Computed values

Q: What does transition-state theory on RPBE//r²SCAN+rVV10 give for the reaction Si3H8(g) + H* → Si2H5* + SiH4(g) (exchange with a surface group; the molecule's Si atom gives one of its own H atoms to the leaving group, and takes the surface's) at a surface Ge atom on hydrogen-covered germanium (001) 2×1 surface (2.56 nm² surface cell) (remark: not checked against measurements)?
A: The lg(r/s⁻¹) per free surface site, gas → TS, 1 Torr, 300 °C is -16.0, the lg(r/s⁻¹) per free surface site, gas → TS, 1 Torr, 400 °C is -13.3 and the lg(r/s⁻¹) per free surface site, gas → TS, 1 Torr, 500 °C is -11.4.

Task: estimate the DFT-HSE06 result for Co on Hf's site in HfZrO4 (space group Pc) (polar orthorhombic phase, Hf and Zr in alternate (001) planes, charge +1, spin 1, about C1 symmetry, nucleus: Co with 6 O at 1.85 to 1.95 Å, part of the defect and with the most spin) (remark: transition-metal guests' couplings missed their lab check; a lower, rearranged state exists; the ground state is unsure; the orbital term is left out, and may be large).
Answer: A_iso(⁵⁹Co) -77.2 MHz and b(⁵⁹Co) (defined by A∥ = a + 2b) -69.7 MHz

Q: What does r²SCAN+rVV10 give for a surface Hf atom (bonded to 6 O; 2.3 Å below the adsorbate-free surface's top heavy atom) beside intact adsorbed Hf(NEtMe)4 on hydroxylated (-111) surface of monoclinic HfO2 (2.3 terminal OH/nm², 2.3 bridging OH/nm², 2.3 H2O/nm²) (at a coverage of 0.76/nm²) (remark: at best metastable, as a reacted form is lower; a bond of the surface opens)?
A: The d_min(Hf–O) is 1.97 Å and the longest Hf–O bond is 2.26 Å.

Task: estimate the transition-state theory on RPBE with r²SCAN+rVV10's prefactor result for a single Ni adatom at a B step (with a triangular microfacet) of Au(111) (remark: the same calculation in r2SCAN+rVV10 missed its lab check on barriers; the adatom is metastable, as it's lower once it enters or rearranges the surface; the prefactor is assumed, and may be tenfold off).
Answer: kex,down per path (T = 25 °C) 1.3e+10 s⁻¹ and kex,down per path (T = 100 °C) 3.4e+10 s⁻¹